formula & system & method & remark & in-plane P_2D [pC/m] & effective charge from the dipole moment per metal atom divided by its polar displacement [e] \\
\hline
single-layer SnS with the SnS structure & with -4% biaxial strain applied, after relaxing an initially polar structure & HSE06 on r2SCAN+rVV10 geometries & not checked against measurements & 290 & 4.7 \\